First-principles data

Within r2SCAN+rVV10, Pt₃IrTe₈ (C2/m) is found to have a layer thickness between outermost nuclei of 2.88 Å, a layer strain when freed of -2.9 %, a layer spacing in the crystal of 5.31 Å and a shortest contact between layers of 3.46 Å.